DFT results

Crystal  Case  Functional  Result
hydroxylated (101) surface of α-cristobalite SiO2, 4.9 OH nm⁻², all single silanols  reaction O-H* + SiMe3(OMe) + H2O → O-SiMe3* + MeOH + H2O (first ligand exchange), 1.63 nm² cell  r2SCAN+rVV10  length of the newly formed Si-O bond in the product 1.67 Å
OH/H-terminated Si(100)-(2×1) (one of each per dimer, all OH on the same side of the dimer row)  reaction O-H* + SiH3(NiPr2) → O-SiH3* + HNiPr2 (first ligand exchange), 1.18 nm² cell  r2SCAN+rVV10  new Si-O bond length in the product 1.63 Å